DFT results

At the HSE06 on r²SCAN geometries level, an O atom (bonded to 1 In and 2 Ga; 3.17 Å from the defect) at interstitial H (charge +1; as a hydroxyl; nearest metals In at 2.6 Å, In at 2.7 Å, Ga at 3.0 Å, Ga at 3.0 Å and Zn at 3.4 Å) in amorphous form of InGaZnO4 (remark: such values missed their lab check; a learned potential made the glass) shows a quadrupole coupling C_Q of ¹⁷O of 6.15 MHz.